* zinc-blende ZnSe (F-43m): PBE+SOC me* 0.09 mₑ [measured: electron mass = 0.14 m_e (298 K)]